Calculated properties

We ran r²SCAN on lanthanum iron oxide (La4Fe3O12) in P-1 and found that its largest local moment is 3.18 μB, its volume magnetization μ_0M is 0.00 T and its energy advantage of parallel spin alignment over the best alternative arrangement is -20 meV per magnetic atom.